Computed values

formula  space group  case  functional  remark  top optical phonon [cm-1]
tetragonal FeSi₂ (iron disilicide)  P4/mmm  -2.4% biaxial strain in the (001) plane, other dimensions held  GGA-PBEsol  without LO-TO splitting  575
tetragonal ordered In₀.₅Al₀.₅P₀.₂₅As₀.₇₅  P4̄m2  -  r²SCAN  without LO-TO splitting  375